{"formula": "4H-SiC", "sg": "P6_3mc", "case": "pair made of Al on the Si site and F on the C site, 4H polytype, charge +1, spin 1/2, on the hexagonal site of Si and the quasi-cubic site of C, about Cs symmetry, nucleus: C with 4 Si at 1.83 to 1.90 Å, 1.83 Å from the atom with the most spin, mean of 2 alike", "xc": "r²SCAN on HSE06 geometries", "remark": "this charge is never the stable one; in a test radical the isotropic part was over 25% off the all-electron value", "¹³C isotropic hyperfine parameter a_iso [MHz]": 10.1, "b(¹³C) (where A∥ = a + 2b) [MHz]": 2.60}